Computed values

Q: What does HSE06+D3 give for Au1 F12 P2 Sb1 (Cmce, No. 64)?
A: The calculated band-gap energy is 5.37 eV.

Task: estimate the DFT-HSE06 result for ordered Ga0.25Al0.75Sb (Pmn21, No. 31).
Answer: calculated band-gap energy 1.34 eV

Task: estimate the DFT-HSE06 result for Ca2NiHfO6 (P21/c).
Answer: calculated band-gap energy 2.62 eV

Q: What does DFT-HSE06 give for AgCuZnSiS4 (Pc)?
A: The calculated band-gap energy is 2.95 eV.

Task: estimate the DFT-HSE06 result for Na2 O8 Sr3 (C2/c, No. 15).
Answer: calculated band-gap energy 4.63 eV

Task: estimate the DFT-r2SCAN result for N9 O3 Zr8 (R-3, No. 148).
Answer: calculated band-gap energy 0.00 eV

Q: What does r²SCAN+rVV10 give for KTaW2Te3 (P21/m)?
A: The calculated band-gap energy is 0.00 eV.

Q: What does DFT-r2SCAN give for Hf1 Mg2 N8 Ti1 Zr4 (C2/m, No. 12)?
A: The calculated band-gap energy is 0.00 eV.

Task: estimate the r²SCAN+rVV10 result for RbYHf2O6 (P-31m).
Answer: calculated band-gap energy 5.11 eV

Q: What does DFT-HSE06 give for Ge1 Na1 Se5 Sr5 (Amm2, No. 38)?
A: The calculated band-gap energy is 2.07 eV.

Task: estimate the DFT-HSE06 result for Li2Cr2O7 (lithium dichromate) (P21/c, No. 14).
Answer: calculated band-gap energy 3.92 eV

Task: estimate the DFT-HSE06 result for Mg3MoO4(SO4)2 (I41/amd).
Answer: calculated band-gap energy 5.49 eV